DFT results

Task: estimate the PBEsol result for TaNbO5 (Pm) (+2% uniaxial strain along [001]).
Answer: calculated band gap 1.92 eV